Calculated properties

Formula & Space group & Case & Theory & Atomic volume [Å^3/atom] \\
\hline
TiTaNbCo & F-43m & - & r2SCAN & 15.3 \\
Cu$_3$NiPt$_2$Pd$_2$ & P4/mmm, no. 123 & (2+2) SL & LDA & 12.7 \\